DFT results

Task: estimate the r²SCAN on HSE06 geometries result for Re_{Ga} in β-Ga2O3 in C2/m (charge +1, spin 3/2, on the Ga site with 6 O at a mean 2.00 Å, about Cs symmetry, nucleus: Ga with 4 O at 1.83 to 1.86 Å, 3.39 Å from the atom with the most spin, mean of 2 alike) (remark: the isotropic part lacks core polarization; in a test radical the isotropic part was over 25% off the all-electron value).
Answer: isotropic ⁶⁹Ga hyperfine coupling a 25.6 MHz and axial ⁶⁹Ga hyperfine coupling b (A∥ = a + 2b) 1.27 MHz

Task: estimate the ωB97M(2) with measured sublimation enthalpies and rev-vdW-DF2's formation energy of the solid result for the reaction Ni(iPr-amd)2(g) + Al(C2H5)3(g) → NiAl(s) + 2 CH3CH(CH3)NC(CH3)NC(CH3)CH3(g) + 3 C2H4(g) + 5/2 H2(g) (iPr-amd: N,N'-diisopropylacetamidinate) (remark: the same calculation in ωB97M-V missed its lab check).
Answer: reaction enthalpy at 298 K 2.10 eV